First-principles data

r2SCAN meta-GGA gives LiPtCu6 (space group P4/mmm) a volume of 12 Å³ per atom. r2SCAN meta-GGA predicts that tetragonal CuGaBr4 (space group P-42c, #112) has a volume of 30 Å³ per atom.